Calculated properties

r²SCAN predicts that tetragonal (P42/nmc) ZrO2 with Mg on 3.12% of the cation sites and compensating vacancies on 1.56% of the O sites (clamped to the polar phase's (111) plane at +1% biaxial strain, in its own lowest orientation, one quasi-random Zr31MgO63 cell) (remark: the same calculation in r2SCAN+rVV10 missed its lab check) has a mean static permittivity (at fixed strain) of 53.7, a static permittivity normal to the film (at fixed strain, with its fourfold axis at about 55° to the film's normal) of 38.3, a lowest principal static permittivity (at fixed strain) of 19.1, a middle principal static permittivity (at fixed strain) of 50.7 and a highest principal static permittivity (at fixed strain) of 91.3.
r²SCAN+rVV10 gives polar orthorhombic (Pca21) Hf0.5Zr0.5O2 with Gd on 6.25% of the cation sites and compensating vacancies on 1.56% of the O sites ((001) film at -2% biaxial strain, one quasi-random Hf15Zr15Gd2O63 cell) (remark: not checked against measurements) a mean static permittivity (at fixed strain) of 21.8, a static permittivity normal to the film (at fixed strain) of 24.6, a mean optical permittivity of 4.85, a static permittivity along the long axis a (at fixed strain) of 18.8, a static permittivity along b (at fixed strain) of 22.1 and a static permittivity along the polar axis c (at fixed strain) of 24.6.
r²SCAN+rVV10 gives monoclinic ZrO2, space group P21/c, doped with lead (9.38% of cation sites) and containing 4.69% compensating oxygen vacancies (zero stress, one Zr29Pb3O61 special quasirandom structure (SQS)) a mean static permittivity (at fixed strain) of 21.8, a lowest principal static permittivity (at fixed strain) of 18.6, a middle principal static permittivity (at fixed strain) of 23.2 and a highest principal static permittivity (at fixed strain) of 23.6.
r²SCAN+rVV10 with PBEsol's Born charges and ε∞ predicts that anatase TiO2 with 2 Al for Ti and 1 O vacancy in 8 formula units (lowest arrangement found, (101) film at +2% biaxial strain, space group P-1, the ideal anatase cell's axes, single domain at 0 K and fixed strain) (remark: this method missed its lab check; for one orientation of the dopants) has a mean static permittivity of 19.4, a static permittivity normal to the film of 15.6, a static permittivity along a of 16.1, a static permittivity along b of 23.4 and a static permittivity along c of 18.8.
GGA-PBEsol predicts that Pca2₁ Hf0.5Zr0.5O2 with 6.25% V on cation sites and 3.12% N on anion sites (zero stress, one Hf15Zr15V2O62N2 special quasirandom structure (SQS)) has a mean static permittivity (at fixed strain) of 26.4, a static permittivity along the long axis a (at fixed strain) of 23.0, a static permittivity along b (at fixed strain) of 28.3 and a static permittivity along the polar axis c (at fixed strain) of 27.9.
r²SCAN predicts that monoclinic (P21/c) HfO2 with Sr on 6.25% of the cation sites and compensating vacancies on 3.12% of the O sites (stress-free, one quasi-random Hf30Sr2O62 cell) has a mean static permittivity (at fixed strain) of 18.1, a lowest principal static permittivity (at fixed strain) of 15.5, a middle principal static permittivity (at fixed strain) of 19.0 and a highest principal static permittivity (at fixed strain) of 19.6.
GGA-PBEsol predicts that polar o-HfO2 with 6.25% of the cations replaced by Ti ((001) film, εxx = εyy = -3%, single SQS cell (Hf30Ti2O64)) (remark: not checked against measurements) has a mean static permittivity (at fixed strain) of 21.6, a static permittivity normal to the film (at fixed strain) of 22.4, a mean optical permittivity of 5.32, a static permittivity along the long axis a (at fixed strain) of 19.4, a static permittivity along b (at fixed strain) of 23.1 and a static permittivity along the polar axis c (at fixed strain) of 22.4.
r²SCAN+rVV10 predicts that monoclinic HfO2, space group P21/c, doped with gadolinium (6.25% of cation sites) and containing 1.56% compensating oxygen vacancies (epitaxial constraint: polar phase (001), biaxial strain -1%, orientation of lowest energy for this phase, 1 SQS, Hf30Gd2O63) (remark: not checked against measurements) has a mean static permittivity (at fixed strain) of 16.7, a static permittivity normal to the film (at fixed strain, with its long axis along the film's normal and its twofold axis in the film's plane) of 14.5, a mean optical permittivity of 4.55, a lowest principal static permittivity (at fixed strain) of 14.2, a middle principal static permittivity (at fixed strain) of 17.6 and a highest principal static permittivity (at fixed strain) of 18.2.
r²SCAN+rVV10 with PBEsol's Born charges and ε∞ gives perovskite BaZrO3 with 1 Ca for Ba in 8 formula units (stress-free, space group Pm, pseudocubic axes a ≤ b ≤ c, single domain at 0 K and fixed strain) (remark: this method missed its lab check; the cell is polar, so this may be a frozen ferroelectric's response) a mean static permittivity of 45.1, a static permittivity along a of 46.5, a static permittivity along b of 48.0 and a static permittivity along c of 40.9.
r²SCAN gives P21/c Hf0.5Zr0.5O2 co-doped with 6.25% Ga on the cation sublattice and 3.12% F on the anion sublattice (zero stress, one Hf15Zr15Ga2O62F2 special quasirandom structure (SQS)) a mean static permittivity (at fixed strain) of 18.4, a lowest principal static permittivity (at fixed strain) of 15.4, a middle principal static permittivity (at fixed strain) of 19.5 and a highest principal static permittivity (at fixed strain) of 20.4.
GGA-PBEsol gives a (101) superlattice of rutile TiO2 and ZrO2 (1 and 1 cation planes in turn, stress-free, space group Pc, the ideal rutile cell's axes, single domain at 0 K and fixed strain) (remark: the same calculation in r2SCAN+rVV10 missed its lab check; the cell is polar, so this may be a frozen ferroelectric's response; undoped rutile TiO2 comes out much too soft) a mean static permittivity of 51.3, a static permittivity normal to the layers of 66.7, a static permittivity along a of 46.6, a static permittivity along b of 48.5 and a static permittivity along c of 58.7.
r²SCAN predicts that P21/c ZrO2 (variable-cell relaxation to zero stress) has a mean static permittivity (at fixed strain) of 20.1, a lowest principal static permittivity (at fixed strain) of 16.6, a middle principal static permittivity (at fixed strain) of 20.9 and a highest principal static permittivity (at fixed strain) of 22.7.
LDA predicts that t-Hf0.25Zr0.75O2:Ca (P42/nmc) with 3.12% Ca on the cation sublattice and 1.56% charge-compensating V_O on the O sublattice (zero stress, one Zr24Hf7CaO63 special quasirandom structure (SQS)) (remark: the same calculation in r2SCAN+rVV10 missed its lab check) has a mean static permittivity (at fixed strain) of 40.5, a lowest principal static permittivity (at fixed strain) of 21.5, a middle principal static permittivity (at fixed strain) of 47.9 and a highest principal static permittivity (at fixed strain) of 52.0.
r²SCAN+rVV10 gives tetragonal (P42/nmc) ZrO2 with N on 1.56% of the anion sites and F on 1.56% of the anion sites (no applied stress or strain, modeled with a Zr32O62NF cell) (remark: this method missed its lab check) a mean static permittivity (at fixed strain) of 50.4, a lowest principal static permittivity (at fixed strain) of 18.6, a middle principal static permittivity (at fixed strain) of 64.0 and a highest principal static permittivity (at fixed strain) of 68.6.
r²SCAN+rVV10 predicts that monoclinic (P21/c) ZrO2 with Ni on 3.12% of the cation sites and compensating vacancies on 1.56% of the O sites (stress-free, one quasi-random Zr31NiO63 cell) has a mean static permittivity (at fixed strain) of 19.4, a lowest principal static permittivity (at fixed strain) of 16.2, a middle principal static permittivity (at fixed strain) of 20.3 and a highest principal static permittivity (at fixed strain) of 21.7.
r²SCAN+rVV10 with PBEsol's Born charges and ε∞ predicts that TiO2 in the rutile structure with Y on 1 of the Ti sites and H on 1 of the interstitial sites in 8 formula units (stress-free P1 phase, most stable arrangement tested, ideal rutile frame with a ≤ b, single-domain state at fixed strain and 0 K) (remark: this method missed its lab check; the cell is polar, so this may be a frozen ferroelectric's response; undoped rutile TiO2 comes out much too soft) has a mean static permittivity of 66.1, a static permittivity along a of 61.2, a static permittivity along b of 65.6 and a static permittivity along c of 71.6.